| Crystal | Case | Theory | Remark | Vacuum level at the polarization's positive face minus that at its negative face [eV] | Change in ionisation energy from the bare film (from the bulk band edge, mean of both faces) [eV] |
|---|---|---|---|---|---|
| a free-standing (101) film of 8 cation layers cut from polar orthorhombic (Pca21) Hf0.5Zr0.5O2 | polar axis c, Hf and Zr in alternate planes, at +3% biaxial strain, with 1 × (OH⁻ added on the positive face and H⁺ added on the negative face) per 39 Å² cell | HSE06 on r2SCAN+rVV10 geometries | not checked against measurements; sensitive to the arrangement of H | 1.88 | 0.28 |
| a free-standing (101) film of 8 cation layers cut from polar orthorhombic (Pca21) HfO2 | polar axis c, with 1 NH3 taken up on each face per 36 Å² cell | r2SCAN+rVV10 | not checked against measurements; it may have no barrier to the lower form; sensitive to the arrangement of H; only metastable | -2.24 | -0.22 |